The calcium-hydrogen pair (Ca_Al–H_i) in α-Al2O3 (R-3c) (charge +2, spin 1, about C1 symmetry, nucleus: H with 1 O at 0.99 Å, part of the defect, 6.44 Å from the atom with the most spin) was studied in DD-PBE0 on HSE06 geometries, where its isotropic ¹H HFCC a_iso equals 0.12 MHz, its ¹H anisotropic hyperfine constant b (A∥ = a + 2b) equals 0.47 MHz and its local spin population from Voronoi analysis equals 0.000 electrons.
Within DD-PBE0 on HSE06 geometries, the aluminum-hydrogen pair (Al_Si–H_i) in zircon-type ZrSiO4 (charge +1, spin 1/2, about C1 symmetry, nucleus: H with 1 O at 0.98 Å and 1 Zr at 2.53 Å, part of the defect, 2.53 Å from the atom with the most spin) is found to have an isotropic ¹H HFCC a_iso of 0.46 MHz, a ¹H anisotropic hyperfine constant b (A∥ = a + 2b) of 3.83 MHz and a local spin population from Voronoi analysis of 0.000 electrons.
Within r²SCAN on HSE06 geometries, the nitrogen-hydrogen pair (N_O–H_i) in cubic Y2O3 (charge -1, spin 1/2, about C1 symmetry, nucleus: H with 1 N at 1.03 Å and 3 Y at 2.37 to 2.53 Å, part of the defect, 2.53 Å from the atom with the most spin) (remark: this charge is never the stable one) is found to have an isotropic ¹H HFCC a_iso of -0.46 MHz, a ¹H anisotropic hyperfine constant b (A∥ = a + 2b) of 0.89 MHz and a local spin population from Voronoi analysis of 0.002 electrons.
Within r²SCAN on HSE06 geometries, the vacancy-hydrogen pair (Va_Ga–H_i) in zincblende GaP (F-43m) (charge -1, spin 1/2, about Cs symmetry, nucleus: H with 1 P at 1.42 Å, part of the defect, 2.98 Å from the atom with the most spin) is found to have an isotropic ¹H HFCC a_iso of 1.05 MHz, a ¹H anisotropic hyperfine constant b (A∥ = a + 2b) of 2.13 MHz and a local spin population from Voronoi analysis of 0.018 electrons.